Simulation summary

Crystal; Symmetry; Case; Theory; Remark; Result
ordered Hf0.75Zr0.25O2; I-42m, No. 121; neutral V_O (next to 1 Hf and 1 Zr), 24 atoms/cell; TPSS; -; "calculated maximum bandgap in the neighbourhood of the Fermi energy 2.662 eV; calculated energy separation between the highest filled and lowest empty states 1.153 eV"
Ag5W3; Im-3m, No. 229; -; DFT-PBE; -; DOS near E_F (about ±0.4 eV) 1.073 states/eV per atom
double perovskite CoLa2O6Ru; -; -; PET-OMat-S (machine-learned potential); -; cell volume per atom 13 A^3/atom
AsBrCuGa; R3m, No. 160; -; DFT-PBE; -; cell volume per atom 24 A^3/atom
AuInPd3; Cm, No. 8; -; PW91; -; DOS near E_F (about ±0.4 eV) 0.583 states/eV per atom
Ga2InN6Sc3; C2/m, No. 12; -; DFT-r2SCAN; doubtful; hole effective mass m_h* harmonically averaged over directions 0.610 m_0
tetragonal thallium indium telluride; I4/mcm, No. 140; neutral In_Tl, 32-atom cell, chemical potentials of the pure elements; PET-MAD-S 1.6 (machine-learned potential); -; formation enthalpy 0.5 eV
PdNiGeSi; Pmc21; (010) surface, 5.9 Å film; DFT (LDA); -; electron work function 4.6 eV
Co8Si2VGe; Pm; -; DFT-PBE; doubtful: it includes the strain energy of another functional's geometry; ΔE_mix vs. Pmc21 Co4SiGe and Pmc21 Co4SiV -5.180 meV/atom
GST-124 (GeSb2Te4); R3m, No. 160; nanosheet, number of layers: 1; DFT-HSE06; -; calculated VBM–CBM gap 0.6 eV
(100)-oriented NbO4Ti surface; I-4m2, No. 119; 5.9 Å slab; DFT-PBE; -; surface energy σ 0.6 J/m2
AgCl2Li; R-3m, No. 166; -; DFT-PBE; -; calculated direct band gap 3.059 eV